Q: What does r²SCAN give for In on Hf's site next to La on Hf's site in monoclinic HfO2 (P21/c)?
A: The metastable transition level ε(-1/-2) measured from the VBM is 0.68 eV.